Calculated properties

According to PBEsol ΔSCF on r²SCAN+rVV10 geometries, a surface N atom (bonded to 2 H, and to C of the adsorbate; 2.0 Å above the adsorbate-free surface's top heavy atom) beside reacted CO2 (turned into CH2NO2 (with NH2 from the slab, on Hf)) on aminated m-HfO2(001) with 3.8 bridging NH2/nm² and 3.8 bridging OH/nm² (surface coverage 0.95 nm⁻²) (remark: its lab check passed, but had no case like this; the surface is metastable, as it has a lower form; other products may be lower) has a N 1s core-level binding energy (CLBE, from the surface's pre-adsorption vacuum level, aligned to one measured peak) of 405.03 eV.

According to r²SCAN ΔSCF on r²SCAN+rVV10 geometries, a surface N atom (bonded to 4 Si; 1.9 Å below the adsorbate-free surface's top heavy atom; one of 3 alike) beside intact adsorbed EtOH on pristine (10-10) facet of β-phase Si3N4 (surface coverage 0.76 nm⁻²) (remark: its lab check passed, but had no case like this; a bond of the surface opens) has a N 1s core-level binding energy (CLBE, from the surface's pre-adsorption vacuum level, aligned to one measured peak) of 404.13 eV, a N 1s chemical shift referenced to the substrate's own N 1s line of 0.61 eV, an initial-state term of ΔEB(N 1s) relative to the substrate line of 1.05 eV and a final-state (screening) contribution to the N 1s binding energy shift from the substrate line of -0.44 eV.